When AlB2-type zirconium boride [P6/mmm, No. 191] is calculated with r²SCAN+rVV10, the calculated E_g is 0.00 eV.
We ran r²SCAN+rVV10 on CeRhSi2 [Cmcm, No. 63] and found that its ΔE_f is -0.97 eV per atom.
When ScAuAl [P-62c, No. 190] is calculated with r2SCAN, the ΔE_f is -0.83 eV per atom.
When a nickel atom occupying a gallium lattice site in wurtzite gallium(III) nitride is calculated with the study of a defect (r²SCAN, against HSE06's band edges), the defect formation enthalpy at mid-gap E_F under the growth conditions most favourable to the defect is 3.26 eV.
When the Sc3AlO(100) surface [Pm-3m, No. 221] is calculated with r²SCAN+rVV10, the surface formation energy is 1.47 J/m^2.
We ran r2SCAN on Sc2Au2Sn [P4/mbm, No. 127] and found that its ΔE_f is -0.81 eV per atom.
We ran r²SCAN+rVV10 on the hP12-tungsten diboride(10-12) surface and found that its surface formation energy is 2.77 J/m^2.
We ran r²SCAN+rVV10 on the LiSn3(211) surface [I4/mmm, No. 139] and found that its surface formation energy is 0.50 J/m^2.